According to GGA-PBEsol, monoclinic intermetallic Au$_3$In$_2$Bi$_2$(001) (#12) (film 11.5 angstroms in thickness) has an electron work function of 3.9 eV.
According to GGA-PBEsol, the (001) surface of AuAl8 (I4/mmm) (6.0 Å film) has an electron work function of 4.6 eV.